crystal; symmetry; system; functional; remark; substitution energy E_sub [eV]
chalcopyrite CdSnAs2; I-42d; Pb substituting for Sn, 1 in 8; DFT-PBEsol; -; 0.63
baddeleyite-type TaNO; -; Co(Ta) defect, 1 in every 8 substituted; DFT-HSE06; -; 8.78
A15 chromium metal; -; substitutional vanadium atom (14-fold site), 1 in every 32 substituted; rev-vdW-DF2; doubtful: it includes the strain energy of another functional's geometry; -0.11
NbO (niobium monoxide); Pm3̄m, cubic; Ag(Nb) defect, 1 in every 12 substituted; DFT-r2SCAN; -; 3.50